{"formula": "Sn2Si4GeC", "sg": "Pm, No. 6", "case": "strained +1.12% in shear between [001] and [010]", "xc": "r2SCAN", "mean distance to the nearest neighbour [Å]": 2.204, "shortest distance from Sn to its first shell of neighbours [Å]": 2.331, "longest distance from Sn to its first shell of neighbours [Å]": 2.732}
{"formula": "CdPbSe2", "sg": "Pmmn, No. 59", "case": "at the lattice parameters of PbZnSe2", "xc": "rev-vdW-DF2", "mean distance to the nearest neighbour [Å]": 2.768, "mean distance from the Cd site to its 4 nearest neighbours [Å]": 2.722}
{"formula": "Al4In2P5Sb", "sg": "P3m1, No. 156", "case": "+1.5% (10-10) biaxial strain, out-of-plane dimension fixed", "xc": "HSE06", "mean distance to the nearest neighbour [Å]": 2.443, "shortest distance from P to its first shell of neighbours [Å]": 2.382, "longest distance from P to its first shell of neighbours [Å]": 2.574}
{"formula": "SnSiO4", "sg": "P312, No. 149", "case": "-1.5% (0001) biaxial strain", "xc": "r2SCAN", "remark": "doubtful: the cell's symmetry or starting geometry may have kept it from a lower structure", "mean distance to the nearest neighbour [Å]": 1.751, "shortest distance from Si to its first shell of neighbours [Å]": 1.600, "longest distance from Si to its first shell of neighbours [Å]": 1.605}